Calculated properties

According to HISS, Al2 Nb1 Pt1 (space group P4/mmm, no. 123) (-0.75% [001] uniaxial strain) has a theoretical band gap of 0.0 eV.